{"compound": "Zr2NbCN2", "space_group": "Cm", "system": "Cm order with 56% unlike pairs", "method": "MACE-MPA-0 (machine-learned potential)", "formation energy [eV per atom]": -0.93}
{"compound": "GeS", "space_group": "R3m", "method": "r2SCAN meta-GGA", "remark": "doubtful: it relaxed to a cell whose proportions differ from the given one's by over 8%; without LO-TO splitting", "highest zone-center phonon frequency [cm⁻¹]": 264}
{"compound": "Fe2Mn3V4O18", "space_group": "P-1", "method": "r2SCAN meta-GGA", "calculated gap between filled and empty bands at the mesh's k-points, which can be wider than the band gap (0 if under 0.1 eV) [eV]": 0.58}
{"compound": "rock-salt ScSb", "space_group": "Fm-3m", "system": "+2% uniaxial strain along [001]", "method": "SevenNet-0 (machine-learned potential)", "lowest optical phonon at the zone centre (negative if imaginary) [cm⁻¹]": 119.2}
{"compound": "W3Ge2Si4", "space_group": "I4/mmm", "system": "+2.25% biaxial strain in the (001) plane", "method": "GGA-PBEsol", "volume [Å³ per atom]": 14.4}
{"compound": "In4TeSeS2", "space_group": "P3m1", "method": "PBE+D3(BJ)", "volume [Å³ per atom]": 29.2}
{"compound": "ZrTi2NbSi8", "space_group": "Pmm2", "method": "rSCAN", "volume [Å³ per atom]": 15.0}
{"compound": "Sn3MgO4", "system": "sheet, +1.5% biaxial strain in its plane", "method": "RPBE+D3(BJ)", "remark": "doubtful", "electron affinity [eV]": 1.86}